According to RPBE-D3//r²SCAN+rVV10, HBr/AlN(0001) with OH and H2O on the top-layer Al atoms in a 3:1 ratio (coverage 1.00 per nm², reacted: split into Br (unbound) and H (on O), 1 Br-H bond opened) (remark: not checked against measurements; the slab has an unscreened polarization field; the surface is metastable, as it has a lower form; other products may be lower) has an E_ads for reactive adsorption from the gas phase (negative if exothermic) of -0.87 eV.

According to PBEsol on r²SCAN geometries, an extra Ni atom in amorphous LaAlO3 (mean over cells' lowest sites) (remark: not checked against measurements; a learned potential made the glass; charge or spin leaves the guest in some cells) has a (0/-1) acceptor level above the valence band of 3.61 eV.

According to LAK on r²SCAN geometries, an O atom (bonded to 4 In; 3.92 Å from the defect) (the higher in coupling of 2 such) at two interstitial H from a split H2 (charge 0; as one H on metal and a hydroxyl; the metals nearest to either H are In at 1.8 Å, In at 2.6 Å, In at 2.6 Å, In at 2.6 Å and In at 2.7 Å) in amorphous indium gallium zinc oxide with an atomic ratio of In:Ga:Zn = 4:1:1 (remark: such values missed their lab check; a learned potential made the glass) has a ¹⁷O quadrupole coupling C_Q (eQV_zz/h) of 2.52 MHz.

According to ωB97X-D3(BJ), the transition state for gas-phase ligand exchange between Rh(CH2CHCH2)3 and TiCl4 to give Rh(CH2CHCH2)2Cl and Ti(CH2CHCH2)Cl3 (reaction step 2 of 2 on the singlet potential energy surface) has a r_Ti–C (bond formed during the reaction) of 2.03 Å and a Ti-C MBO (bond formed on reaction) of 1.15.

At the LAK on r²SCAN geometries level, an O atom (bonded to 1 In and 2 Ga; 2.77 Å from the defect) at an O vacancy with one H 6.0 Å away (charge -1; as H on metal; the missing O was bonded to 1 In and 2 Ga; the metals nearest to the vacant site are In at 2.0 Å, Zn at 2.3 Å, Ga at 2.5 Å, Ga at 3.0 Å and In at 3.1 Å) in amorphous In-Ga-Zn oxide (In:Ga:Zn = 2:3:1) (remark: such values missed their lab check; a learned potential made the glass; it may ionize in a larger cell; metals trap two of the electrons, and in HSE06 such forms are almost never as stable as charge +1) shows a ¹⁷O quadrupole coupling C_Q (eQV_zz/h) of 4.78 MHz.

According to RPBE//rev-vdW-DF2, the reaction cyclo[C(CO)CHCHCHCH]* → cyclo[CCHCHCHCH]* + CO* on Rh(100) (remark: not checked against measurements) has a reaction energy with each species adsorbed separately of -0.13 eV.

According to hybrid DFT (HSE06), a platinum interstitial in 4H-SiC (P63mc, No. 186) (4H polytype, charge +1, spin 1/2, about C1 symmetry, nucleus: Pt with 3 C at 1.93 to 2.18 Å and 4 Si at 2.14 to 2.53 Å, part of the defect, 1.93 Å from the atom with the most spin) (remark: transition-metal guests' couplings missed their lab check; much of the isotropic part may be the PAW potential's error; the orbital term is left out, and may be large) has a platinum-195 hyperfine interaction principal value of least magnitude of -258 MHz, an intermediate-magnitude principal value of the ¹⁹⁵Pt hyperfine tensor of -386 MHz, a largest-magnitude principal value of the ¹⁹⁵Pt hyperfine tensor of -593 MHz and a ¹⁹⁵Pt isotropic hyperfine coupling, core-polarization part of -321 MHz.

According to binary-encounter-Bethe (BEB) theory on G0W0 levels//ωB97X-D3(BJ), gaseous HCO (name: formyl radical) (remark: this method missed its lab check) has a peak value of the total electron ionisation cross-section Q_ion of 3.59 Å².

At the DFT (PBEsol) level, O diffusion along the Σ7 (0001) twist grain boundary in hcp Ru (remark: the same calculation in r2SCAN missed its lab check) shows an interstitial O migration energy along [3-1-20] of 1.39 eV and an interstitial O migration energy along [-15-40] of 1.39 eV.

At the DFT (r2SCAN) level, CuPd (Pm-3m, No. 221) ([111] tensile deformation with full transverse and shear relaxation) (remark: past the first instability in r2SCAN) shows a lateral strain ε_lat parallel to [1-10] at 25% axial extension of -6.0 %.

According to rev-vdW-DF2//r²SCAN+rVV10, Br/Ag(111) with 13.9 Br atoms nm⁻² adsorbed on the originally clean surface (lateral cell area of 0.86 nm²) (remark: a rebuilt layer, which a real surface needn't reach; r2SCAN+rVV10 missed its lab check on level shifts) has a work function Φ of 5.74 eV and a ΔWF vs. unmodified surface of 1.00 eV.

According to rev-vdW-DF2, SiH3CH3 adsorbed on Ni-terminated δ-Ni2Si(100) (axes b < a < c) precovered with 22.9 Ni per nm² (simulation cell of 1.05 nm² in the surface plane) (remark: this method missed its lab check on clean surfaces; an adsorbed state may be short-lived; it may split as it lands) has a binding energy to the surface (negative if bound) of -1.78 eV and a ΔE_ads relative to the clean surface (positive = weaker adsorption) of 0.01 eV.